rev-vdW-DF2//r2SCAN+rVV10 predicts that the reaction Hf* + 4 Cl* + TMEDA(g) → Hf vacancy + HfCl4(TMEDA)(g) (TMEDA = tetramethylethylenediamine) at a top Hf atom (originally bonded to 4 O and 3 Cl) on chlorinated monoclinic HfO2(-111), with 9.2 Cl per nm² (1.31 nm² cell) (remark: not checked against measurements; includes the strain of a crowded layer; may include a rearrangement of the surface) has an overall reaction energy per atom removed of -0.84 eV.
HISS gives interstitial hydrogen in amorphous indium gallium zinc oxide (In:Ga:Zn = 4:1:1) (mean over samples, E$_F$ = E$_{CBM}$, vs. ½H$_2$) (remark: a learned potential made the glass; the activation energy is too high, to judge by measurements) a lowest formation energy plus long-range migration barrier (charge +1) of 0.36 eV.